Calculated properties

When oxygen vacancy (V_O) in amorphous indium tungsten oxide with In:W = 14:1 (site-averaged value) is calculated with HSE06 (remark: a learned potential made the glass; not checked against measurements; the RPA puts such levels lower in energy; single trapped electrons weren't searched, and may be lower in hybrids; some of its traps are shallow in r2SCAN, and may ionise in a larger cell; leaves out sites that trap nothing; at some sites another trap is over 1 eV lower), the (+2/0) CTL below the CBM is -0.62 eV, the E$_C$ − ε(+2/0) after any downhill hop in each charge state is -0.75 eV and the +2/0 transition level below the conduction band, with both charges kept at one site is -0.23 eV.